At the r2SCAN+rVV10 level, Mo0.25W0.75Se2 on WS2 shows a binding energy per unit area of 17.7 meV/Å^2, a d_int of 3.45 Å and an interface dipole barrier of -0.0249 eV. According to r2SCAN+rVV10, MgAl2S4/HfNBr bilayer has a binding energy per unit area of 13.0 meV/Å^2, a d_int of 3.67 Å and an interface dipole barrier of 0.00212 eV. According to r2SCAN+rVV10, SnS2 on WSe2 has a binding energy per unit area of 14.9 meV/Å^2, a d_int of 3.45 Å and an interface dipole barrier of 0.0564 eV. According to r2SCAN+rVV10, WSeS/PtTeS bilayer has a binding energy per unit area of 16.4 meV/Å^2, a d_int of 3.28 Å and an interface dipole barrier of -0.141 eV. According to r2SCAN+rVV10, SnS2/SnSe2 bilayer has a binding energy per unit area of 12.2 meV/Å^2, a d_int of 3.47 Å and an interface dipole barrier of 0.000479 eV. At the r2SCAN+rVV10 level, PtTeS/WS2 bilayer shows a binding energy per unit area of 16.3 meV/Å^2, a d_int of 3.36 Å and an interface dipole barrier of 0.119 eV. At the r2SCAN+rVV10 level, WTeS/PdSe2 bilayer shows a binding energy per unit area of 16.0 meV/Å^2, a d_int of 3.24 Å and an interface dipole barrier of 0.0240 eV. According to r2SCAN+rVV10, In2Se3-tet/HfSSe bilayer has a binding energy per unit area of 13.0 meV/Å^2, a d_int of 3.48 Å and an interface dipole barrier of -0.0774 eV.